1. YRhZn (Pnma): r2SCAN meta-GGA RMS Fermi speed 0.47 ×10⁶ m/s, logarithmic average phonon frequency ω_log 12 meV, Allen–Dynes root-mean-square phonon frequency ω_2 14 meV, λ⟨ω²⟩ 82 meV², median phonon energy weighted by α²F(ω)/ω 13 meV, maximum phonon energy 25 meV
2. Ag2Si2O5 (Pbcn), holes: HSE06 with spin–orbit coupling 300 K Seebeck coefficient when doped to 1e+18 carriers per cubic centimeter 690 μV K⁻¹, 300 K Seebeck coefficient when doped to 1e+19 carriers per cubic centimeter 492 μV K⁻¹, 300 K Seebeck coefficient when doped to 1e+20 carriers per cubic centimeter 298 μV K⁻¹, 300 K Seebeck coefficient when doped to 1e+21 carriers per cubic centimeter 129 μV K⁻¹
3. HfPN3 (C2/c): r2SCAN meta-GGA static k value 19.2
4. ZnInAsTe (R3m): r²SCAN+rVV10 centroid of the Zn-projected phonon DOS 140 cm-1, centroid of the In-projected phonon DOS 120 cm-1, centroid of the As-projected phonon DOS 175 cm-1, centroid of the Te-projected phonon DOS 114 cm-1
5. CaBi2O6 (P42/mnm): r²SCAN with spin–orbit coupling (remark: The undoped crystal's own electrons and holes change the coefficient by 10 μV/K or more up to 10¹⁹ per cm³ at 300 K, up to 10²⁰ at 600 K and up to 10²¹ at 900 K, and the second set's often at heavier doping and lower temperature too. Those values, of which some even have their sign reversed, hang on the gap, and on giving electrons and holes the same relaxation time. r2SCAN usually makes a gap too narrow. HSE06 gives these bands a gap of 0.99 eV) n_i(300 K) 1.5e+18 cm^-3, n_i(600 K) 1.3e+19 cm^-3, n_i(900 K) 3.7e+19 cm^-3
6. Sr2MgBi2 (Cmc21): r²SCAN with spin–orbit coupling (remark: The undoped crystal's own electrons and holes change the coefficient by 10 μV/K or more up to 10¹⁸ per cm³ at 600 K and up to 10¹⁹ at 900 K, and the second set's often at heavier doping and lower temperature too. Those values hang on the gap, and on giving electrons and holes the same relaxation time. r2SCAN usually makes a gap too narrow. HSE06 gives these bands a gap of 0.47 eV) intrinsic S_cc(300 K) 238 μV K⁻¹, intrinsic S_cc(600 K) 49 μV K⁻¹, intrinsic S_cc(900 K) 17 μV K⁻¹
7. yttrium molybdate (Y2Mo3O12) (Pba2), holes: HSE06 hybrid DFT (remark: The holes are so heavy that they may hop rather than move in bands, which the calculation assumes) 300 K Seebeck coefficient when doped to 1e+18 carriers per cubic centimeter 813 μV K⁻¹, 300 K Seebeck coefficient when doped to 1e+19 carriers per cubic centimeter 615 μV K⁻¹, 300 K Seebeck coefficient when doped to 1e+20 carriers per cubic centimeter 417 μV K⁻¹, 300 K Seebeck coefficient when doped to 1e+21 carriers per cubic centimeter 219 μV K⁻¹
8. MgInGaTe4 (I-4): r²SCAN and r²SCAN+rVV10 (remark: signs depend on the cell's orientation) lattice contribution to the linear electro-optic coefficient r63 -0.62 pm/V, lattice contribution to the linear electro-optic coefficient r41 -0.22 pm/V, lattice contribution to the linear electro-optic coefficient r51 0.14 pm/V, lattice contribution to the linear electro-optic coefficient r13 0.06 pm/V
9. ilmenite-type MgMnO3, for T = 300 K: r²SCAN+U 50% thermal conductivity accumulation frequency at 100 nm grain size 152 cm-1, 90% thermal conductivity accumulation frequency at 100 nm grain size 328 cm-1
10. KYS2 (R-3m), for T = 600 K: r²SCAN+rVV10 50% thermal conductivity accumulation frequency at 100 nm grain size 84 cm-1, 90% thermal conductivity accumulation frequency at 100 nm grain size 164 cm-1
11. hexagonal cadmium selenide, electrons: r²SCAN with spin–orbit coupling 300 K Seebeck coefficient when doped to 1e+18 carriers per cubic centimeter -208 μV K⁻¹, 300 K Seebeck coefficient when doped to 1e+19 carriers per cubic centimeter -69 μV K⁻¹
12. HfV3O9 (Cc): r²SCAN+U and HSE06 clamped-ion dielectric permittivity ε(∞) 3.86, ionic dielectric constant 9.28, index of refraction 1.97, linear birefringence 0.059, reflectivity below the band gap 0.106, α_e 25.5 Å³ per formula unit
13. NaHSO4·H2O (Cc): r2SCAN meta-GGA elastic tensor component C11 52.7 GPa, elastic tensor component C12 21.1 GPa, elastic tensor component C13 16.5 GPa, elastic tensor component C22 57.2 GPa, elastic tensor component C23 19.4 GPa, elastic tensor component C33 38.7 GPa
14. Al11O15N (P1): r2SCAN meta-GGA hole polaron coupling constant α 5.3, dimensionless Fröhlich coupling strength for conduction electrons 1.5
15. ZrAl3-type Pd3In (I4/mmm): r2SCAN meta-GGA mean on-site interatomic force constant (IFC) for Pd 118 N/m, mean on-site interatomic force constant (IFC) for In 117 N/m
16. BaSiTeO6 (P-31c): r2SCAN meta-GGA phonon cut-off frequency ν_max 815 cm-1, DOS-weighted average phonon frequency ω_av 425 cm-1, Debye temperature from the first moment of the phonon density of states 815 K, maximum phonon gap 34 cm-1, zero-point energy (ZPE) 79.0 meV atom⁻¹, gravimetric heat capacity at constant volume (298 K) 0.400 kJ/(kg K)